Calculated properties

## KAuC2 (P4/mmm)
PBEsol+D3(BJ) results
cell volume per atom: 21.9 A^3/atom

## Pb3ZnSe4 (Amm2)
WC results
directionally averaged hole effective mass (harmonic mean): 0.142 mₑ

## B19 TiAu (Pmma), ε_biax = +1% in the (001) plane
r2SCAN+rVV10 results
net spin moment: 0.57 μ_B/atom

## W2ZnO4 (Fd-3m), -2.25% biaxial strain in the (111) plane
rev-vdW-DF2 results
density of states within about 0.4 eV of the Fermi energy: 0.422 states/eV per atom